First-principles data

Task: estimate the HISS result for interstitial H in a-InGaZnO4 at a reduced density of 5.53 g/cm³ (simulation cell of 168 atoms, sample ID 6, Fermi level at the conduction band bottom, energies vs. ½H2) (remark: a learned potential made the glass; not checked against measurements).
Answer: E_f at the most stable site (q = +1) -0.49 eV and minimum formation energy across sites in the -1 charge state, excluding non-hydride configurations at -1 0.27 eV